{"compound": "CrSi2-type TaGe2 (0001)", "system": "film thickness 6.7 Å", "method": "GGA-PBE", "work function [eV]": 4.36}
{"compound": "Sc3TiN4", "space_group": "Pm-3m, cubic", "method": "GGA-PBE", "energy of formation [eV/atom]": -1.86}
{"compound": "full-Heusler Co2ZrGa", "space_group": "Fm-3m", "system": "(110) surface, 6.3 Å film", "method": "r²SCAN", "density of states within about 0.2 eV of the Fermi level [states/eV per atom]": 0.582, "spin polarisation near the Fermi level [%]": -12.11, "largest spin moment on one atom [μB]": 1.080}
{"compound": "AlSc2N3", "space_group": "I4/mmm", "system": "(001) surface, 6.5 Å film", "method": "LDA", "remark": "doubtful: it includes the strain energy of another functional's geometry", "surface energy [J/m2]": 1.26}